Simulation summary

crystal	space group	theory	remark	result
monoclinic MnRuBr₅	Cm	r²SCAN	-	volume 29 Å³/atom
rhombohedral ordered K₀.₅Na₀.₅LuTe₂	R-3m	HSE	-	computed band gap 1.9 eV
rhombohedral GdPtCu₃Be	R3m	r²SCAN	-	density 10.95 g/cm³; energy above competing phases 96 meV/atom; cohesive energy 4.57 eV/atom; states at Fermi level 0.32 per eV per atom
Ba3VSiO7	P21	r2SCAN+U	the magnetic order is undecided	largest atomic moment 0.71 μB; magnetisation 0.06 T; lead of parallel spins over the best other order 0.0 meV per magnetic atom
PrAg5Zn	I-4m2	r²SCAN	-	density 9.17 g/cm³; energy above competing phases 8 meV/atom; states at Fermi level 0.34 per eV per atom
triclinic EuB₈O₇N₄	P1	r²SCAN	the magnetic order is undecided	net moment 0.3 μB/atom
rhombohedral YCoH₆	R-3m	r²SCAN	-	net moment 0.0 μB/atom
rhombohedral Cs₄CaMg₃F₁₂	R-3m	HSE	-	computed band gap 9.2 eV
hexagonal MnRhSn	P6₃/mmc	r²SCAN	-	computed band gap 0.0 eV
MgNi(OH)6	P1	r2SCAN+rVV10	-	computed band gap 2.2 eV
orthorhombic RaTiO₃	Cmc2₁	r²SCAN	-	net moment 0.0 μB/atom
orthorhombic AcCoO₃	Imma	HSE	-	net moment 0.0 μB/atom